Calculated properties

Task: estimate the GFN1-xTB (tight binding) result for C2Si3 (space group Imma).
Answer: computed band gap 0.0 eV

Q: What does HSE06 hybrid DFT give for W<sub>3</sub>Pt (space group Pm-3n, No. 223) (+2% biaxial strain in the (001) plane, other dimensions held)?
A: The computed band gap is 0.0 eV.